At the a hydrogen-like model (on r2SCAN+rVV10's band mass) level, a Br atom occupying a Se lattice site in Bi2Se3 (R-3m, No. 166) (remark: a hydrogen-like estimate) shows a deepest defect level from the nearest band edge (HSE06) of 0.00 eV and a bromine donor binding energy below the conduction band edge with the HSE06 hybrid functional of 0.00 eV. At the r²SCAN level, a neutral O vacancy in Bi2SiO5 (Cmc21) shows a ΔM_tot per vacancy of 0.00 Bohr magnetons. At the r²SCAN level, Al27As17Cu9NSe18(0 1 0) surface (Pmm2, No. 25) shows a surface energy of 0.73 J/m^2. According to HSE06, As2CdSr2 (Cmc21, No. 36) has a computed lowest direct bandgap of 1.19 eV. At the r2SCAN+rVV10 level, AsNd4Te3 (Cmmm, No. 65) shows a formation enthalpy of -1.76 eV/atom. According to r²SCAN, GaSc3 (P63/mmc, No. 194) has a largest site-resolved magnetic moment of 0.44 Bohr magnetons, a magnetization of 0.25 T, a magnitude of the spin polarization at the Fermi level of 73 % and a lowest energy among non-FM spin configurations, referenced to FM of 13 meV per magnetic atom. According to PBEsol, Ir3Sn4 (Pnma, No. 62) has a computed band-gap energy of 0.00 eV. At the r2SCAN+rVV10 level, BeO2Zn (Pna21, No. 33) shows an electron density-of-states effective mass of 0.39 m₀, a DOS effective mass m_d* for holes of 2.99 m₀, a minimum energy separation to the next conduction band for states near the CBM of 3.40 eV, a minimum directional electron effective mass of 0.37 m₀, an electron effective mass in the heaviest direction of 0.43 m₀ and an absolute CBM offset between spin channels of 0.00 eV. At the r²SCAN level, the (001) surface of BaLa2O4 (Pnma) shows a surface energy of 0.66 J/m^2. At the r2SCAN+rVV10 level, BN3Zr4 (Cmcm, No. 63) shows a shear modulus of elasticity of 151 GPa and a modulus of elasticity in tension of 374 GPa. At the r²SCAN level, the (0001) surface of InGaSe3 (P61) (remark: may be polar) shows a surface energy of 0.38 J/m^2. At the HSE06 level, BiLaO3 (R3c, No. 161) shows an average volume per atom of 17.8 A^3/atom. According to r2SCAN+rVV10, SiC6P2H18Cl4 (P21/c, No. 14) has a formation enthalpy of -0.43 eV/atom. According to optB86b-vdW, Si2Se (Cmcm) has a net magnetic moment μ of 0.00 μ_B/atom. According to RPA, on RPBE's structures, AuCsZn2(0001) surface (R3m, No. 160) (sites: 1) (remark: relaxed again to a c axis 6% longer than its try's) has a RPA adsorption energy of H of -0.16 eV. At the r²SCAN level, Sc2PdIn (Fm-3m) shows a formation enthalpy of -0.67 eV/atom.